Crystal  Space group  Case  Method  Remark  Result
interstitial C at the coincidence interface of Si-terminated CoSi2(111) with N-terminated wurtzite AlN(000-1)  -  minimum-energy interstitial site, 1 solute atom/1.10 nm², supercell matching 9:13 surface cells, rotation θ = 13.9°, ε(AlN) = 0.7%, 0.7%  r²SCAN  not checked against measurements; an idealized interface, with no sites tried inside the AlN; it's nearly two separate defects in one place  segregation energy from its most stable form, which pushes one Co off its site into an interstice, in bulk CoSi2 (negative if bound) -1.97 eV
a regular Si-Si bond with added H and OH near the interface of SiO2 on Si0.75Ge0.25(001) strained to Si  -  1.6 Å into the Si0.75Ge0.25 from interface 1  HSE  one site in one model; its depth differs with its charge; this method missed its lab check  isotropic Ge-73 hyperfine coupling constant of the atom with the largest spin density, charge state +1 -129.4 MHz
4H-SiC:V (P63mc, [V] = 1.3×10²¹ cm⁻³, 2.78% of C sites)  -  neutral dopants in a periodic supercell, hexagonal site with 4 Si neighbours, lattice fixed at the undoped host's r2SCAN values, site symmetry m, without spin-orbit coupling  r²SCAN  not checked against measurements; another form is close in energy, and other methods may prefer it  calculated mean energy of the lowest minority-spin V d level in the gap (above the valence band edge) 0.73 eV; calculated bottom of the lowest minority-spin V d level in the gap (above the valence band edge) 0.54 eV; calculated top of the lowest minority-spin V d level in the gap (above the valence band edge) 1.12 eV; filling of the lowest minority-spin V d level in the gap 100 %; share on V of the lowest minority-spin V d level in the gap 45 %
the aqueous cleavage of the Si-N bond of Si(OH)3-NH2 (a cluster model of silicon nitride) by HF2⁻  -  4 further explicit waters, etchant at 1 mol/L, associative path  LC-ωPBE-D3(BJ)/SMD//B3LYP-D4  this method missed its lab check  Gibbs free energy of the reactant complex relative to the separated reactants at 25 °C 0.9 kJ mol⁻¹; ΔG‡(TS1) vs. separated reactants (Si–F formation, 25 °C) 26.3 kJ mol⁻¹; free energy ΔG of the reaction intermediate referenced to infinitely separated reactants (adduct, 25 °C) -29.4 kJ mol⁻¹; relative free energy of TS2 at 25 °C (Si-N cleavage, separated reactants taken as zero) -8.7 kJ mol⁻¹; Gibbs free energy of the product complex relative to the separated reactants at 25 °C -29.2 kJ mol⁻¹
monoclinic gallium oxide  -  Zr(Ga)–Li(Ga), charge +1, spin 1, on the Ga site with 4 O at a mean 1.84 Å and the Ga site with 6 O at a mean 2.00 Å, about C1 symmetry, nucleus: Ga with 6 O at 1.92 to 2.09 Å, 2.02 Å from the atom with the most spin  r²SCAN on HSE06 geometries  -  CQ(⁶⁹Ga) 11.8 MHz; spin density integrated over the atom's Voronoi cell -0.007 electrons
h-BN  P63/mmc  Mg on B's site next to Mg on B's site, at the measured lattice, charge -1, spin 1/2, about C1 symmetry, nucleus: Mg with 4 N at 1.92 to 2.27 Å, part of the defect, 1.92 Å from the atom with the most spin  r²SCAN on HSE06 geometries  this charge is never the stable one  spin density integrated over the atom's Voronoi cell 0.013 electrons
potassium tantalate (KTaO3)  Pm-3m  cubic perovskite phase, pure shear stress on the (001) plane in the [110] direction  r²SCAN  past the first instability in r2SCAN  strain along the plane normal under 28% shear 1.1 %; strain along the plane normal under 31.5% shear 1.8 %; strain along the plane normal under 35% shear 2.9 %; strain along the plane normal under 38.5% shear 4.5 %; strain along the plane normal under 42% shear 6.6 %; strain along the plane normal under 45.5% shear 9.1 %
Ce-doped In2O3 (Ia-3, 6.25% of In sites substituted, 1.9×10²¹ cm⁻³)  -  periodically repeated neutral dopants, site with 6 O neighbors and point symmetry 2, r2SCAN lattice constants of the pristine host, no SOC  TASK on r²SCAN geometries  not checked against measurements; another form is close in energy, and other methods may prefer it; dopant states pin the Fermi level, so the carrier count is an estimate  electron Fermi energy (EF − Ec) from the unperturbed host band structure at the same carrier concentration 0.871 eV; N(EF) of the undoped host with rigid bands filled to the same electron concentration 1.3e+21 per eV per cm³
vanadium aluminum carbide (V2AlC)  P6_3/mmc  Fe(V) center  PBEsol on r²SCAN geometries  not checked against measurements  defect formation energy of dissolved Fe, chemical potentials fixed by bulk Fe and bulk V 1.32 eV
gaseous AlCl3(OH2)  -  name: aquatrichloroaluminium  binary-encounter-Bethe (BEB) theory on G0W0 levels//ωB97X-D3(BJ)  not checked against measurements  electron energy at which the ionization cross section peaks 69 eV
nickel monosilicide (NiSi)  Pnma  unsupported 1.28-nm-thick nanosheet with (100) faces, made, atomic layers: 20, termination: Si on Ni (both surfaces), as-cut outer layer spacing: 0.87 Å, adsorbate: H (ordered, top surface), coverage: 5.4 atoms/nm²  r²SCAN  -  separation of atomic planes 1 and 2 from the top after relaxation 0.846 Å; separation of atomic planes 2 and 3 from the top after relaxation 0.046 Å; separation of atomic planes 3 and 4 from the top after relaxation 0.830 Å
magnesium oxide (MgO)  Fm-3m  Ge(Mg) center, spin state with total moment 1 μB for defect charge +1 and 0 μB for defect charge 0  HSE  one charge is never the lowest (negative U); such values missed their lab check  relaxation energy in charge state +1, from the equilibrium geometry of charge state 0 1.50 eV; Huang–Rhys S of the final charge state +1 after a vertical transition at the geometry of charge state 0 20; effective vibrational quantum ħΩ at charge +1 along the generalized coordinate Q between charge states +1 and 0 69 meV; relaxation energy in charge state 0, from the equilibrium geometry of charge state +1 1.64 eV; Huang–Rhys S of the final charge state 0 after a vertical transition at the geometry of charge state +1 21; effective vibrational quantum ħΩ at charge 0 along the generalized coordinate Q between charge states +1 and 0 73 meV
amorphous Ga-Zn-O with Ga:Zn = 1:2  -  O atom (neighbours Ga at 1.87 Å (which has 3 O), Zn at 1.92 Å (4 O), Zn at 2.02 Å (4 O), Zn at 2.17 Å (5 O); 3.15 Å from the defect) at an O vacancy holding one H (charge 0; as H on metal; the missing O was bonded to 2 Ga and 1 Zn; nearest metals Ga at 1.7 Å, Ga at 2.0 Å, Zn at 2.1 Å, Zn at 2.5 Å and Zn at 3.4 Å)  HSE06 on r²SCAN geometries  not checked against measurements; a learned potential made the glass; this form is never the stable one in HSE06  one-third of the trace of the ¹⁷O hyperfine tensor -45.0 MHz; ¹⁷O hyperfine tensor eigenvalue closest to zero -36.1 MHz; intermediate-magnitude principal value of the ¹⁷O hyperfine tensor -36.4 MHz; principal ¹⁷O HFCC (largest in magnitude) -62.5 MHz
cobalt disilicide (CoSi2)  Fm-3m  K diffusion by exchange with a vacancy, occupying the Si lattice site, associated with a missing Si atom  optB86b-vdW on r²SCAN geometries  the same calculation in r2SCAN missed its lab check; an upper bound  Ea for diffusion at constant cv -0.35 eV
monoclinic hafnium oxide  -  Ca(Hf)–C(O), charge 0, spin 1, on the O site with 3 Hf at a mean 2.08 Å, about C1 symmetry, nucleus: Hf with 6 O at 2.02 to 2.28 Å and 1 C at 2.51 Å, 2.51 Å from the atom with the most spin  PBEsol on HSE06 geometries  -  spin density integrated over the atom's Voronoi cell 0.084 electrons
a-InGaZnO (In:Ga:Zn = 1:3:2)  -  Zn atom (bonded to 4 O; 3.17 Å from the defect) at an O vacancy (charge 0; the missing O was bonded to 1 Ga and 3 Zn; nearest metals Zn at 1.2 Å, Ga at 1.4 Å, Zn at 3.0 Å, Zn at 3.2 Å and Ga at 3.2 Å)  LAK on r²SCAN geometries  such values missed their lab check; a learned potential made the glass; includes a lasting rearrangement of the glass  ⁶⁷Zn quadrupolar coupling constant C_Q 23.3 MHz
perovskite SrHfO3 with 1 Ge for Hf in 8 formula units  -  stress-free, space group R-3  r²SCAN+rVV10  not checked against measurements; functionals give different space groups  max. O displacement from ideal site 0.48 Å
elementary step CH3CH2OH(ad) → CH3CH2O(ad) + H(ad) on acac-modified Ru(0001) (ligand density 2.5 nm⁻²)  -  1.59 nm² cell, acac: acetylacetonate  harmonic transition-state theory on r²SCAN+rVV10//rev-vdW-DF2  the same calculation in rev-vdW-DF2 missed its lab check on clean surfaces' barriers; an adsorbed state may be short-lived; the barrier may be too high, as the path starts above the reactants' lowest state  log10 of the site-normalized backward rate constant in s⁻¹ at unit coverages, 300 °C 3.1
3C-SiC (F-43m) with S on 3.12% of the Si sites (1.5×10²¹ cm⁻³)  -  periodic array of neutral dopants, at the undoped r2SCAN lattice, site symmetry 3m, no spin-orbit coupling  r²SCAN  not checked against measurements  calculated bandgap of the undoped material 1.720 eV; calculated energy gap between the highest occupied and lowest unoccupied bands of the doped cell on the k-point mesh 0.362 eV
near-interfacial V_O defect with one H atom added, a-HfO2 on a-Al2O3  -  1.9 Å into the a-HfO2 from interface 1  r²SCAN  one site in one model; not checked against measurements  dissociation energy for release of a free H atom, defect charge q = +1 in both initial and final states 3.83 eV; dissociation energy for release of a free H atom, defect charge q = 0 in both initial and final states 3.55 eV; dissociation energy for release of a free H atom, defect charge q = -1 in both initial and final states 3.61 eV; binding energy Eb referenced to an isolated H atom, positive for a bound state, for the Fermi level at the conduction band minimum of amorphous HfO2 2.91 eV
reconstructed bare β-Si3N4(0001)  -  one impact of a neutral 35 eV Ar atom, at normal incidence, aim 0.1 Å from the highest Si, passing 0.10 Å from Si 0.6 Å beneath the top and 1.66 Å from N at the top, slab at T = 0 K, depths relative to the highest host atom (positive below, negative above)  r²SCAN molecular dynamics  one trajectory, not a mean  kinetic energy (KE) of the substrate atoms at a simulation time of 1 fs 0.00 eV; kinetic energy (KE) of the substrate atoms at a simulation time of 6 fs 0.00 eV; kinetic energy (KE) of the substrate atoms at a simulation time of 11 fs 0.01 eV; kinetic energy (KE) of the substrate atoms at a simulation time of 16.2 fs 0.18 eV; kinetic energy (KE) of the substrate atoms at a simulation time of 22.2 fs 7.46 eV; kinetic energy (KE) of the substrate atoms at a simulation time of 23.5 fs 12.25 eV
substitutional gold on an tantalum site in a-TaB2  -  sample mean, one value per site  RPBE on r²SCAN geometries  not checked against measurements; a learned potential made the glass; some hops differ from the host atom's; only 2 sites gave a value; sites were chosen for an easy hop of the host's atom  binding energy to a neighboring Ta vacancy (positive = attractive) 0.36 eV
As on Si's site near the interface of SiO2 on Si3N4  -  1.1 Å into the amorphous SiO2 from interface 2, at a site bonded to 1 N + 3 O, Fermi level at the VBM of amorphous Si3N4, against grey As and Si  HISS  one site in one model; not checked against measurements  E_f (q = +1) 4.31 eV; E_f (q = 0) 5.80 eV; E_f (q = -1) 7.46 eV
the gas-phase dissociative ionization e⁻ + SiMe3(OAc) → SiMe3 + OAc⁺ (rearranged) + 2 e⁻  -  -  CCSD(T)//ωB97X-D3(BJ)  not checked against measurements  thermodynamic energy threshold E_thr at 0 K 13.01 eV
a-InGaZnO (In:Ga:Zn = 2:1:1)  -  O atom (bonded to 3 In; 3.47 Å from the defect) at an O vacancy with one H 2.6 Å away (charge -1; as H on metal; the missing O was bonded to 2 In and 2 Zn; the metals nearest to the vacant site are Zn at 1.6 Å, In at 1.9 Å, In at 2.1 Å, Zn at 2.5 Å and Zn at 3.5 Å)  r²SCAN  such values missed their lab check; a learned potential made the glass; metals trap two of the electrons, and in HSE06 such forms are almost never as stable as charge +1  ¹⁷O C_Q 4.34 MHz; electric-field-gradient (EFG) asymmetry η 0.30
an extra Mo atom in amorphous As2Se3  -  charge +5, Fermi level at mid-gap, mean over cells' lowest sites  DD-PBE0 on r²SCAN geometries  not checked against measurements; a learned potential made the glass; the guest binds to a flaw of the glass in some cells  solution energy relative to an isolated Mo atom -2.02 eV
isolated Mn adatom on Mo(110) under 1.5% biaxial tensile strain  -  -  r²SCAN+rVV10  -  shortest distance to an Mo atom at the most stable adsorption site 2.61 Å; vertical distance above the outermost atom of the clean surface, at the minimum-energy site 2.04 Å; atoms-in-molecules (AIM) charge at the lowest-energy site 0.22 e; Hirshfeld spin moment (absolute value) of the adsorbed atom at its global-minimum adsorption site 4.39 μ_B
a-InGaZnO (In:Ga:Zn = 5:1:6)  -  O atom (bonded to 2 In and 1 Zn; to 3 In and 1 Zn without the defect; 3.10 Å from the defect) at an O vacancy with one H 2.0 Å away (charge -1; as H on metal; the missing O was bonded to 1 In, 1 Ga and 1 Zn; the metals nearest to the vacant site are Zn at 1.6 Å, Ga at 1.7 Å, In at 2.3 Å, Zn at 3.4 Å and In at 3.4 Å)  r²SCAN  such values missed their lab check; a learned potential made the glass; it may ionize in a larger cell; metals trap two of the electrons, and in HSE06 such forms are almost never as stable as charge +1  ¹⁷O C_Q 4.06 MHz; electric-field-gradient (EFG) asymmetry η 0.27
rutile TiO2 with 1 Ti replaced by Bi and 1 O by F in a supercell of 16 formula units  -  most stable configuration found, relaxed to zero stress, Fmm2, undistorted rutile axes a ≤ b, single-domain at 0 K, fixed strain  r²SCAN+rVV10 with PBEsol's Born charges and ε∞  this method missed its lab check; the rutile cell can't hold a distortion that may lower it; functionals disagree on whether it's polar; the cell is polar, so this may be a frozen ferroelectric's response; undoped rutile TiO2 comes out much too soft  large-signal εr (E ∥ c, ±1 MV/cm) 231; induced dipole moment per unit volume along c in a 1 MV/cm field 20.35 μC/cm2; volumetric capacitive energy density at 1 MV cm⁻¹ along c 8.68 J/cm³
amorphous In-Ga-Zn oxide (In:Ga:Zn = 4:1:1)  -  O atom (bonded to 4 In; 3.35 Å from the defect) at an O vacancy holding one H (charge +1; as H on metal; the missing O was bonded to 3 In; nearest metals In at 2.1 Å, In at 2.2 Å, In at 2.2 Å, In at 3.0 Å and In at 3.5 Å)  LAK on r²SCAN geometries  such values missed their lab check; a learned potential made the glass  ¹⁷O C_Q -3.02 MHz
C  Fd-3m  Al on C's site next to interstitial C, charge -2, spin 1/2, about Cs symmetry, nucleus: C with 3 C at 1.40 to 1.43 Å and 1 Al at 1.80 Å, 1.4 Å from the atom with the most spin  HSE  -  smallest-magnitude principal value of the ¹³C hyperfine tensor -24.8 MHz; ¹³C hyperfine principal value A2 (intermediate in magnitude) -25.1 MHz; largest-magnitude principal component of the carbon-13 HFC tensor -29.5 MHz; core polarisation term of the ¹³C isotropic HFCC 3.16 MHz
B4 zinc oxide  -  N(O)–Ag(Zn), charge +3, spin 1/2, about Cs symmetry, nucleus: Zn with 3 O at 1.89 to 1.90 Å, 2.55 Å from the atom with the most spin  HSE  the isotropic part lacks core polarization  smallest-magnitude principal value of the ⁶⁷Zn hyperfine tensor -1.14 MHz; middle ⁶⁷Zn A-tensor principal value (ordered by magnitude) -2.70 MHz; largest-magnitude principal value of the ⁶⁷Zn hyperfine tensor -3.02 MHz